Simulation summary

formula	case	method	remark	result
substitutional Al on the Ru site at the 52.2° Σ75 (3 -4 0)/(2 -11 10) asymmetric grain boundary in CsCl-type RuAl	most stable configuration found, antisite areal density 5.99 nm⁻²	RPBE	not checked against measurements; a lower structure may exist; may depend on the cell's size	per-antisite average segregation energy relative to a bulk RuAl substitutional site (negative values favour segregation) -0.66 eV
Ti substituting for Ru at the metastable form of the coincidence interface of RuAl(110) with O-terminated α-quartz SiO2(0001)	one solute atom per 1.26 nm², matched at 10:6 surface cells, rotated by 0°, SiO2 strained by 1.1% and -1%	PBEsol	not checked against measurements; an idealized interface, with no sites tried inside the SiO2; the partner has distorted; the clean interface may be only metastable; the interface was relaxed in a higher electronic state	minimum segregation energy over all sites, relative to a substitutional site in bulk RuAl (negative if bound) -3.60 eV
Cu occupying Al sites at the coincidence-lattice interface of RuAl(110) against Ti-terminated TiN(111)	area per solute 1.64 nm², supercell with 13:21 surface cells, rotation angle 11.3°, in-plane strains in TiN of 1.7% and -1.2%	PBEsol	not checked against measurements; an idealized interface, with no sites tried inside the TiN	minimum segregation energy over all sites, relative to a substitutional site in bulk RuAl (negative if bound) -0.42 eV
S in place of Ru at the RuAl(110) / 3C-SiC(111) (Si-terminated) coincidence interface	substitution at the most compressed Ru site, coverage one solute per 1.64 nm², 13 and 20 surface cells matched, relative rotation 16.1°, SiC strained 0.8% and -1.3%	r²SCAN	not checked against measurements; an idealized interface, with no sites tried inside the SiC; the host has moments that may be an artifact	bulk-to-segregation-site energy difference for the solute, substitutional in bulk RuAl as reference (negative = exothermic segregation) -0.05 eV